DFT results

HSE06 gives the (10-10) surface of In3 La3 Rh2 [P-62m] (6.6 Å film) a work function Φ of 3.04 eV.